[DFT (r2SCAN)] Heusler MnCo2Si, sodium substituting for silicon (Na_Si), 1 in 8: lattice parameter a = 5.605 angstrom, ⟨d⟩ from the doped site to its 8 NNs = 2.529 angstrom, change in average atomic volume = 1.128 %